Computed values

Formula; System; Theory; Electron-phonon coupling constant λ; Electrons' mean free path at 300 K [nm]
B2 RuGa; -; GGA-PBEsol; 0.568; 5.584
L12 YIn3; using the YSn3 cell parameters; GGA-PBEsol; 0.539; 8.387